DFT results

H at the Σ11 (113)[1-10] symmetric tilt grain boundary of fcc Cu, Γ = 1/0.85 atoms/nm² by r2SCAN (remark: not checked against measurements) -> free-surface segregation energy from an interstitial site in bulk Cu (negative if bound) (solute left where the cleavage finds it) -0.78 eV
interstitial fluorine impurity just beneath the (110) face of tungsten, 1.8 F/nm², most stable site at a depth of 2.15–4.3 Å by r²SCAN+rVV10 on rescaled rev-vdW-DF2 geometries (remark: the same calculation in rev-vdW-DF2 missed its lab check on pure metals) -> absorption energy (F taken from gaseous HF minus ½ H2, negative if exothermic) 5.31 eV, energy relative to F on the surface 6.61 eV
reaction SiH(OSiH3)2-SiH3 + HF2⁻ (Si-Si cleavage, aqueous, Si native oxide cluster model), 3 added explicit waters, c(etchant) = 1 mol/L, along the associative path by LC-ωPBE-D3(BJ)/SMD//B3LYP-D4 (remark: this method missed its lab check; the change with temperature is unreliable; rough, as its top isn't a saddle) -> log10 of the Eyring rate per bond in s⁻¹ (80 °C, 1 mol/L of etchant) -0.5
slab model of the monoclinic ZrO2 (011) surface (P21/c, free-standing, 5 cation layers), clean slab by one-shot HSE06 on r²SCAN+rVV10 orbitals and geometries (remark: this method missed its lab check; the k-mesh can miss a band edge) -> ionisation energy (from the bulk band edge, face with the higher vacuum level) 7.45 eV, ionisation energy (from the bulk band edge, face with the lower vacuum level) 7.06 eV
O-deficient t-HfO2 (P42/nmc) with 3.12% of O sites vacant and uncompensated, epitaxially matched to polar-phase (111) at 0% in-plane biaxial strain, oriented to minimize its own energy, Hf32O62 cell by PBEsol (remark: not checked against measurements) -> mean optical permittivity 5.60
2H-tungsten(IV) selenide [No. 194], interstitial Ar (Ar_{i}) by DD-RSH-CAM -> distance from the Ar atom to its nearest neighbour, Se (charge 0) 2.76 Å
α-Al2O3 [R-3c], C on Al's site by r2SCAN -> unpaired electrons (charge +1) 0.0, unpaired electrons (charge 0) 1, unpaired electrons (charge -1) 0.0, unpaired electrons (charge -2) 1, unpaired electrons (charge -3) 0.0, unpaired electrons (charge -4) 1
bare Cu2O(111), ordered monolayer of the amine C10H6F17N (R-NH2 → RNH2*, R = 1H,1H,2H,2H-perfluorodecyl), 2.15 molecules per nm², 2 per cell by r²SCAN+rVV10 on rev-vdW-DF2 geometries (remark: not checked against measurements; a non-stoichiometric surface may be more stable; includes a rearrangement of the surface) -> reaction energy per molecule (from the uncoated surface and the gas, negative if favourable) -2.57 eV
monoclinic HfO2 (P21/c) with uncompensated O vacancies on 1.56% of O sites, epitaxially matched to polar-phase (001) at +2% in-plane biaxial strain, oriented to minimize its own energy, Hf32O63 cell by r²SCAN+rVV10 -> mean Bader charge of Hf 2.68 e, mean Bader charge of O -1.36 e
AlN(0001) slab in which three of every four top aluminum atoms carry NH2 and the fourth carries NH3, acetic acid adsorbed, A = 1.00 nm² per cell by transition-state theory on rev-vdW-DF2//r²SCAN+rVV10 (remark: not checked against measurements; the polar slab has an unscreened field) -> Arrhenius activation energy of molecular desorption (250 °C) 0.47 eV, log10 of the rate constant of molecular desorption in s⁻¹ (150 °C) 11.0, log10 of the rate constant of molecular desorption in s⁻¹ (250 °C) 12.1, log10 of the rate constant of molecular desorption in s⁻¹ (350 °C) 12.8
gas-phase protolysis Ru(dmpd)2 + HCl → Ru(dmpd)Cl + Hdmpd, Hdmpd: 2,4-dimethyl-1,3-pentadiene, dmpd: 2,4-dimethylpentadienyl by PW6B95-D3(BJ)//ωB97X-D3(BJ) (remark: the same calculation in ωB97M-V missed its lab check on activation energies) -> transition-state enthalpy at 298 K (relative to the separated reactants, singlet path, step 2 of 2) 34.9 kJ/mol
a-SiO2 (4.1 Si-CH3/nm²), surface O atom (bonded to 2 Si; 2.8 Å below the adsorbate-free surface's top heavy atom) beside reacted RuO4 (turned into CH3O4Ru (with CH3 from the slab, on Si)), coverage 0.69 × 10¹⁴ cm⁻² by PBEsol ΔSCF on r²SCAN+rVV10 geometries (remark: its lab check passed, but had no case like this; one small patch, and a learned potential made the glass; other products may be lower) -> core-level O 1s binding energy (from the vacuum level of the adsorbate-free surface, calibrated to one measured line) 537.33 eV, core-level O 1s binding-energy shift (relative to the substrate's own line) 0.03 eV
dissociation of an isolated SiBr3I molecule into SiBr2I and Br⁻ upon capture of a free electron by CCSD(T)//ωB97X-D3(BJ) (remark: not checked against measurements) -> thermochemical threshold energy at 0 K 0.42 eV
an extra F atom in amorphous Ti35Si22N43, in one cell, at the most stable site, with nearby atoms Ti 1.99, Ti 2.10, N 2.69 Å away, without zero-point energy by RPBE on rescaled r²SCAN geometries (remark: not checked against measurements; a learned potential made the glass) -> solution energy at the most stable site (per atom, from F2 gas) -4.09 eV
atomistic model 2 of SiO2 on the basal planes of 4H-SiC, C atom (bonded to 4 Si at 1.89 to 1.94 Å; 1.9 Å from the defect's centre; 1.3 Å into the 4H-SiC from the interface at the Si face (0001) of 4H-SiC) at a Si dangling bond (backed by three C) (charge 0; spin moment 1 μB; 0.8 Å into the 4H-SiC from the interface at the Si face (0001) of 4H-SiC) in a stack by r²SCAN ΔSCF on HSE06 geometries (remark: atoms' shifts narrowly missed their lab check; one small model of the interface; the mean of any spin-split line) -> core-level C 1s binding-energy shift (relative to the same atom without the defect) 0.06 eV
bare NiSi(010), in the setting Pnma, whose b is the shortest axis, F atom (in C4F5; bonded to C; F-C 1.42 Å; one of 4 alike) of reacted hexafluorobutadiene (split into C4F5 (on Ni and Si) and F (on Si)), coverage 0.89 per nm² by RPBE ΔSCF on r²SCAN+rVV10 geometries (remark: its lab check passed, but had no case like this; the thin slab distorts; the surface is metastable, as it has a lower form; other products may be lower) -> core-level F 1s binding energy (from the Fermi level, calibrated to one measured line) 685.68 eV
(0001) face of wurtzite-structure ZnO after hydroxylation, carrying 5.6 OH bridges per nm² by r²SCAN ΔSCF on r²SCAN+rVV10 geometries (remark: the slab has an unscreened polarization field; its calibration, in a metal, may not carry over) -> core-level Zn 2p3/2 binding energy (interior line, about 5 Å deep, from the vacuum level, calibrated to one measured line) 1024.07 eV
Hf(OMe)4 adsorbed on amorphous HfO2 with 6.7 OH per nm², coverage 0.84 per nm², intact by r²SCAN+rVV10 (remark: not checked against measurements; one small patch, and a learned potential made the glass; counts from the monomer, though the vapour can be largely dimers) -> adsorption energy (negative if bound) -3.54 eV
gas-phase abstraction Ru(EtCp)(dmpd) + CH3 → Ru(cyclo[C(CHCH3)CHCHCHCH])(dmpd) + CH4, dmpd: 2,4-dimethylpentadienyl by transition-state theory with Eckart tunneling on r²SCAN-D4//ωB97X-D3(BJ) (remark: not checked against measurements) -> log10 of the rate constant in cm³ molecule⁻¹ s⁻¹ (100 °C, high-pressure limit) -16.2, log10 of the rate constant in cm³ molecule⁻¹ s⁻¹ (200 °C, high-pressure limit) -15.7, log10 of the rate constant in cm³ molecule⁻¹ s⁻¹ (300 °C, high-pressure limit) -15.3, log10 of the rate constant in cm³ molecule⁻¹ s⁻¹ (400 °C, high-pressure limit) -14.9
gas-phase reaction HfCl3(OEt) → HfHCl3 + MeCHO by r²SCAN-D4//PBE0-D3(BJ) (remark: not checked against measurements; the saddle lies below the separated products) -> activation enthalpy at 298 K (one step) 213.5 kJ/mol
gaseous ReO2Cl2⁻, singlet, anion of: dichlorodioxorhenium by ωB97X-D3(BJ) -> Re-O distance (center to ligand) 1.704 Å, Re-Cl distance (center to ligand) 2.340 Å, Cl-Re-Cl angle 84 degrees, smallest Cl-Re-O angle 111 degrees, largest Cl-Re-O angle 112 degrees, O-Re-O angle 121 degrees
Chevrel-phase YMo6Se8, r2SCAN-optimized geometry by PBEsol + Boltzmann transport with a constant mean free path (remark: not checked against measurements) -> transverse orbital magnetoresistance Δρ/ρ (averaged over three axes, with field times mean free path at 100 T nm) 1.8 %, transverse orbital magnetoresistance Δρ/ρ (averaged over three axes, with field times mean free path at 1000 T nm) 46 %, longitudinal orbital magnetoresistance Δρ/ρ (averaged over three axes, with field times mean free path at 100 T nm) 0.82 %, longitudinal orbital magnetoresistance Δρ/ρ (averaged over three axes, with field times mean free path at 1000 T nm) 28 %
gas-phase DEA reaction GeCl3Br + e⁻ → GeCl3⁻ + Br by r²SCAN-D4//ωB97X-D3(BJ) (remark: not checked against measurements) -> thermochemical threshold energy at 0 K -0.59 eV
wurtzite AlN alloyed with Ca and Zr at 8.33% and 8.33% of the cation sites, respectively, stress-free, single Al40Ca4Zr4N48 special quasirandom structure, collective polarization reversal through the hexagonal-BN-like intermediate by PBEsol (remark: not checked against measurements) -> switching barrier 153.4 meV per formula unit, energy of the reversed state relative to the start, with the dopants left in place 14.2 meV per formula unit, spontaneous polarization (half the charge switched along c) 120.7 μC/cm²